Q: What does DFT (PBEsol) give for HfZrAl6 (Cmcm) (remark: doubtful: it relaxed to a cell whose proportions differ from the given one's by over 8%)?
A: The mean atomic volume is 17.0 Å3/atom.

Task: estimate the PET-MAD-S 1.6 (machine-learned potential) result for Pb$_{6}$Se$_{2}$STe$_{3}$ (Cm).
Answer: mean atomic volume 31.8 Å3/atom

Q: What does PET-OMAD-S (machine-learned potential) give for SnSi$_{2}$Ge$_{3}$ (I$\bar{4}$m2)?
A: The mean atomic volume is 23.4 Å3/atom.

Task: estimate the DFT-LDA result for Ti$_{4}$TaNbMoAl$_{9}$ (Pmmm).
Answer: mean atomic volume 15.3 Å3/atom